Simulation summary

Compound	Symmetry	Method	Surface energy [J/m²]
ScSn2SbS6(031) slab	No. 4	r2SCAN+rVV10	0.33
Nb3Zn(210) slab	No. 223	r2SCAN meta-GGA	2.17